Simulation summary

1. Cd₃HgZn₂S₆ (No. 156): DFT-PBEsol E_f -0.60 eV atom⁻¹
2. TiTa₂C₂ (No. 71): RPA@r2SCAN E_f -0.72 eV atom⁻¹
3. PtIrNi₂Si₂ (No. 156): N12 (remark: doubtful: it relaxed to a cell whose proportions differ from the given one's by over 8%) E_f -0.63 eV atom⁻¹
4. ScCu₃AuSn (No. 160): GAM (remark: doubtful: it relaxed to a cell whose proportions differ from the given one's by over 8%) E_f -0.20 eV atom⁻¹
5. ScPtP (No. 216): LAK E_f -1.16 eV atom⁻¹
6. Mg2Sc3Cu (P4/mmm): MS-PBEl (remark: doubtful: it includes the strain energy of another functional's geometry) E_f -0.11 eV atom⁻¹
7. HgTlAlSeTe3 (P1): PBEsol+D3(BJ) (remark: doubtful: it includes the strain energy of another functional's geometry) E_f -0.18 eV atom⁻¹
8. Ga2Al2AsSb3 (P3m1): SCAN+rVV10 (remark: doubtful: it includes the strain energy of another functional's geometry) E_f -0.17 eV atom⁻¹
9. double perovskite barium zinc tungstate: DFT-PBEsol E_f -2.54 eV atom⁻¹
10. TiRuGe (No. 194): DFT-PBEsol E_f -0.59 eV atom⁻¹
11. NaH₂I (No. 11): r2SCAN+D3(BJ) E_f -0.81 eV atom⁻¹
12. La₄PSbBi₂ (No. 10): DFT-PBEsol E_f -1.20 eV atom⁻¹
13. W₂STeSe₂ (No. 8): rVV10 (remark: doubtful: it relaxed to a cell whose proportions differ from the given one's by over 8%) E_f -0.42 eV atom⁻¹
14. Ba₂Mg₃Ga (No. 166): DFT (LDA) E_f -0.19 eV atom⁻¹
15. Hf₂MoIn (No. 123): SCAN E_f -0.32 eV atom⁻¹
16. AlBNP (No. 25): RPA@r2SCAN E_f -0.38 eV atom⁻¹
17. Mg₂Ge₄Te₂SSe₃ (No. 8): MACE-MPA-0 (machine-learned potential) E_f -0.46 eV atom⁻¹
18. LaAuNiZn (No. 160): TM E_f -0.40 eV atom⁻¹
19. Pb₄Cd₂Se₅Te (No. 164): DFT-HSE06 (remark: doubtful: it includes the strain energy of another functional's geometry) E_f -0.57 eV atom⁻¹
20. BaMgO₂ (No. 129): DFT-PBEsol E_f -2.65 eV atom⁻¹
21. Ag₂ThBr₆ (No. 162): MACE-MPA-0+D3(BJ) (machine-learned potential) E_f -1.37 eV atom⁻¹
22. HgMgC₄N₄S₄ (No. 82): DFT-r2SCAN E_f -0.11 eV atom⁻¹
23. BeCdSi2P4 (I-4): DFT-PBEsol E_f -0.26 eV atom⁻¹
24. Y3Au2Ga (P4/mmm): DFT-HSE06 E_f -0.83 eV atom⁻¹